{"compound": "AlIrNiMn", "space_group": "#216", "method": "r2SCAN", "Re(ε) at 633 nm": -1.8, "imaginary dielectric function ε_2(633 nm)": 21}
{"compound": "Hg3AsO4Br", "space_group": "#198", "method": "r2SCAN", "bandgap pressure coefficient α_P [meV/GPa]": 37.2, "calculated dE_g/d ln V [eV]": -2.26, "calculated derivative of the smallest direct gap with respect to ln V [eV]": -2.33, "bulk modulus (K) [GPa]": 60.7}
{"compound": "CuPt4Sr2P3", "space_group": "#115", "method": "r2SCAN", "imaginary part of the interband dielectric function at 3 eV": 9.8, "imaginary part of the interband dielectric function at 5 eV": 5.7}
{"compound": "Sn6Sb2AsTe3", "space_group": "#12", "method": "r²SCAN+rVV10", "Sn 5s contribution to N(E_F) in states per eV per Sn atom": 0.21, "Sn 5p contribution to N(E_F) in states per eV per Sn atom": 0.25, "Sb 5s contribution to N(E_F) in states per eV per Sb atom": 0.024, "Sb 5p contribution to N(E_F) in states per eV per Sb atom": 0.70, "As 4s contribution to N(E_F) in states per eV per As atom": 0.025, "As 4p contribution to N(E_F) in states per eV per As atom": 0.43}
{"compound": "Rh3HoB", "space_group": "#221", "method": "r2SCAN", "G [GPa]": 95.7, "E-modulus [GPa]": 247, "Poisson's ratio": 0.29, "mass per unit volume [g cm⁻³]": 11.2, "bulk modulus (K) [GPa]": 199, "universal anisotropy index A^U": 0.35}
{"compound": "cubic titanium monocarbide", "method": "r2SCAN", "unscreened free-electron (Drude) plasma energy [eV]": 3.82, "lowest plasmon frequency [eV]": 11.97, "solar absorptance of an opaque sample [%]": 49, "T_vis of a 10 nm film [%]": 26, "absorptive part ε_2 of the interband dielectric function averaged from 800 to 2500 nm": 26}
{"compound": "SnRbCsSe2S", "space_group": "#12", "method": "r²SCAN+rVV10", "CBM effective mass [m0]": 0.51}
{"compound": "GaRhCoTi", "space_group": "#216", "method": "r2SCAN", "imaginary part of the interband dielectric function at 3 eV": 27, "imaginary part of the interband dielectric function at 5 eV": 9.8}
{"compound": "In6Y5", "space_group": "#71", "method": "r2SCAN", "absorptive part ε_2 of the interband dielectric function averaged from 800 to 2500 nm": 28}
{"compound": "AgCuK4Sb2", "space_group": "#12", "method": "r²SCAN+rVV10", "formation energy [eV per atom]": -0.43}
{"compound": "ordered K0.75Li0.25Si", "space_group": "#62", "method": "r²SCAN shifted to the HSE06 gap", "refractive index along the a axis at 589 nm": 3.33, "index of refraction along b at a wavelength of 589 nm": 3.59, "real part of the refractive index for E ∥ c at 589 nm": 3.16}
{"compound": "AlPdCa", "space_group": "#57", "method": "r2SCAN", "Bader volume averaged over Ca sites [Å^3]": 14.9, "Bader volume averaged over Pd sites [Å^3]": 32.6, "Bader volume averaged over Al sites [Å^3]": 15.0}